Computed values

HSE predicts that HfAlSi [Fdd2] (remark: without LO-TO splitting) has a highest optical phonon frequency at Γ of 346 cm^-1. DFT-LDA gives Cs2SnCl3I [I4mm] an effective mass of electrons of 0.26 m_0. PBE0+SOC gives BaInSnH [P3m1] a calculated band gap Eg of 1.28 eV. OFR2 gives TaNbAgNi [P4mm] an E_f of 0.08 eV/atom. GGA-PBEsol predicts that AlB2-type ScB₂ (-1.5% [0001] uniaxial strain) has an average Poisson strain of 0.205 %. GGA-PBEsol gives CdCaNaSb [#216] (remark: doubtful: the gap is so narrow that the bands may be inverted) an effective mass of electrons of 0.20 m_0. B3PW91 gives LiSr2CuO4 [P4/mmm] (on the lattice of LiSr2AgO4) a calculated direct gap Eg,dir of 2.450 eV. optB88-vdW predicts that GeSi₅ [#12] has an E_f of 0.02 eV/atom.